Computed values

amorphous Ga0.12Sb0.5Te0.38 / r2SCAN+rVV10 (remark: a learned potential made the glass) / ρ: 5.881 g/cm3 / tensile modulus: 28.4 GPa / average coordination number: 2.99 / avg. bond length: 2.829 Å / ΔE_form: -0.0332 eV atom⁻¹
amorphous Ni0.78Hf0.22 / r2SCAN (remark: a learned potential made the glass) / ρ: 11.17 g/cm3 / average coordination number: 12.0 / avg. bond length: 2.597 Å / ΔE_form: -0.281 eV atom⁻¹
amorphous As0.27Te0.109Se0.62 / a learned potential / ρ: 4.424 g/cm3 / total atom concentration: 32.02 atoms/nm³ / average coordination number: 2.286
amorphous Sn0.07As0.07Se0.86 / r2SCAN+rVV10 (remark: a learned potential made the glass) / ρ: 4.402 g/cm3 / tensile modulus: 13.3 GPa / average coordination number: 2.23 / avg. bond length: 2.431 Å / ΔE_form: -0.00553 eV atom⁻¹
amorphous As0.32Se0.68 / r2SCAN+rVV10 (remark: a learned potential made the glass) / ρ: 4.348 g/cm3 / tensile modulus: 13.8 GPa / average coordination number: 2.33 / avg. bond length: 2.415 Å / ΔE_form: -0.0147 eV atom⁻¹
amorphous La0.66Al0.29Si0.05O1.525 / r2SCAN+rVV10 (remark: a learned potential made the glass) / ρ: 5.426 g/cm3 / tensile modulus: 86.5 GPa / average cation coordination: 5.89 / avg. bond length: 2.317 Å / ΔE_form: -3.56 eV atom⁻¹
amorphous Ag0.2As0.33Se0.47 / r2SCAN+rVV10 (remark: a learned potential made the glass) / ρ: 5.545 g/cm3 / tensile modulus: 27.1 GPa / average coordination number: 3.45 / avg. bond length: 2.586 Å / ΔE_form: -0.0275 eV atom⁻¹
amorphous Co0.64B0.18P0.18 / r2SCAN (remark: a learned potential made the glass) / ρ: 7.570 g/cm3 / average coordination number: 11.1 / avg. bond length: 2.369 Å / ΔE_form: -0.144 eV atom⁻¹